Calculated properties

r2SCAN on r2SCAN+rVV10 geometries run on Ir(111), with a quarter layer of O in fcc hollows (2×2), I atom (bonded to Ti, and to 3 Ir of the surface; one of 2 alike) of intact adsorbed TiI4, coverage 0.98 per nm² (remark: at best metastable, as a reacted form is lower; a bond of the surface opens) finished: atoms-in-molecules (AIM) charge on I in the ground state = -0.03 e, final-state partial charge on I from Bader analysis, including the charge of the core hole = 0.14 e, increase in the adsorbate's Bader electron population with the core hole (an overestimate of the charge transfer) = 0.88